Calculated properties

Calculations on CuCd2V2O8 [P-1] with r²SCAN yield an effective mass of electrons at an angle of 6° to the crystallographic a axis of 4.2 m0 and a me* at 14° from [1−1−1] of 29 m0.